{"compound": "SrAg3Al2", "space_group": "P6/mmm", "system": "-1.5% uniaxial strain along [0001]", "method": "HSE06 hybrid DFT", "calculated E_gap [eV]": 0.00}
{"compound": "Ba2HfSTe2Se", "space_group": "Immm", "system": "-0.8% biaxial strain in the (010) plane", "method": "M11", "calculated E_gap [eV]": 5.37}
{"compound": "NaClF6", "space_group": "R-3", "method": "GGA-PBEsol", "calculated E_gap [eV]": 2.86}
{"compound": "BN", "space_group": "F-43m", "system": "+2% biaxial strain in the (111) plane, other dimensions held", "method": "PBE0", "calculated E_gap [eV]": 6.49, "experiment": "unstrained BN (cubic, F-43m): band gap = 6.0 eV"}
{"compound": "MgIn2SiN4", "space_group": "I-42m, no. 121", "system": "+1.6% biaxial strain parallel to (001)", "method": "LAK", "calculated E_gap [eV]": 1.96}
{"compound": "C28H26Pb2", "space_group": "P-1, no. 2", "method": "DFT-LDA", "calculated E_gap [eV]": 0.86}
{"compound": "Fe3Pd", "space_group": "Immm, no. 71", "method": "mBEEF", "calculated E_gap [eV]": 0.00}
{"compound": "C10H10O2S2", "space_group": "C2/c, no. 15", "method": "r2SCAN+rVV10", "calculated E_gap [eV]": 3.70}
{"compound": "SnMo3S2Se4Te2", "space_group": "P3m1", "method": "rev-vdW-DF2", "calculated E_gap [eV]": 0.00}
{"compound": "MnIr3O8", "space_group": "R-3m, no. 166", "system": "uniaxially strained by +1% along [11-20]", "method": "DFT-LDA", "calculated E_gap [eV]": 0.00}
{"compound": "Ca3Cu2Hg2P4", "space_group": "P-3m1", "method": "GW (G0W0@r2SCAN)", "remark": "doubtful", "calculated E_gap [eV]": 0.57}
{"compound": "Ba2NiAg3Si2", "space_group": "P3m1", "system": "at 2 GPa", "method": "HSE06 hybrid DFT", "calculated E_gap [eV]": 0.00}
{"compound": "C7H6ClNO2", "space_group": "P-1, no. 2", "system": "under an applied pressure of 4.5 GPa", "method": "rVV10", "calculated E_gap [eV]": 3.11}
{"compound": "Ga5AlAs2Sb4", "space_group": "C2", "method": "PBEsol0", "calculated E_gap [eV]": 1.43}
{"compound": "Rh5Co", "space_group": "P-3m1, no. 164", "system": "+1% biaxial strain parallel to (0001)", "method": "BEEF-vdW", "calculated E_gap [eV]": 0.00}
{"compound": "SrCaNI", "space_group": "P-3m1, no. 164", "method": "GGA-PBEsol", "calculated E_gap [eV]": 2.00}
{"compound": "Mg3Se2Te", "space_group": "P3m1, no. 156", "method": "HSE06 hybrid DFT", "calculated E_gap [eV]": 2.49}
{"compound": "BaSrCa2As2O", "space_group": "I4mm, no. 107", "method": "AK13", "calculated E_gap [eV]": 1.93}
{"compound": "La4Cu4As3P", "space_group": "Imm2, no. 44", "system": "under an applied pressure of 6 GPa", "method": "GGA-PBEsol", "calculated E_gap [eV]": 0.00}
{"compound": "CrNi2Ga", "space_group": "P4/mmm, no. 123", "method": "HSE06 hybrid DFT", "calculated E_gap [eV]": 0.00}
{"compound": "In4Ga3N6Sb", "space_group": "R3m", "method": "HSE06 hybrid DFT", "calculated E_gap [eV]": 0.00}
{"compound": "PdTeBr", "space_group": "C2/m, no. 12", "method": "evGW0@r2SCAN", "calculated E_gap [eV]": 1.13}
{"compound": "MgSn2O3", "space_group": "P3m1", "method": "evGW0@PBEsol", "calculated E_gap [eV]": 2.31}
{"compound": "YGaO3", "space_group": "Imma, no. 74", "method": "GGA-PBEsol", "calculated E_gap [eV]": 3.81}
{"compound": "KNaTa2O6", "space_group": "Amm2, no. 38", "method": "HSE06@PBE", "calculated E_gap [eV]": 3.98}
{"compound": "Cd3MgSSe3", "space_group": "P3m1, no. 156", "method": "HSE06 hybrid DFT", "calculated E_gap [eV]": 1.97}
{"compound": "Hf4IrRh3As4", "space_group": "P-43m, no. 215", "method": "HSE06 hybrid DFT", "calculated E_gap [eV]": 0.86}
{"compound": "YLuCr2O8", "space_group": "I-4m2, no. 119", "system": "in the ferromagnetic phase", "method": "OFR2", "calculated E_gap [eV]": 0.00}
{"compound": "AuAlGeSe4", "space_group": "I-4, no. 82", "system": "keeping the AuAlSiSe4 lattice", "method": "r2SCAN meta-GGA", "calculated E_gap [eV]": 1.37}
{"compound": "In3GaAl3P7", "space_group": "R3m, no. 160", "system": "-2% biaxial strain parallel to (0001)", "method": "GGA-PBEsol", "calculated E_gap [eV]": 0.90}
{"compound": "C20H24N4O10", "space_group": "P-1", "method": "evGW@r2SCAN", "calculated E_gap [eV]": 5.12}
{"compound": "Hf2SnS5Te", "space_group": "P3m1, no. 156", "system": "(0001) plane strained biaxially by +4.5%, remaining dimensions unchanged", "method": "DFT-LDA", "calculated E_gap [eV]": 0.00}